## ordered Sn0.5Ge0.5Te (P4/mmm)
PW91 results
remark: doubtful: it includes the strain energy of another functional's geometry
energy of mixing from SnTe and GeTe in the Fm-3m structure: 32.70 meV/atom